[GGA-PBE] ScAgS2 (space group R3m): volume = 21 Å3/atom
[GGA-PBE] L10 NiFe: density of electronic states g(E) within roughly 0.4 eV on either side of the Fermi level = 0.715 states/eV per atom, near-EF spin polarization = -49.51 %, largest on-site spin moment = 2.811 μB [measured: Fe0.5Ni0.5 (alloy, Fm-3m): ordered moment 2.6 μB (for Fe, neutron diffraction and magnetometry)]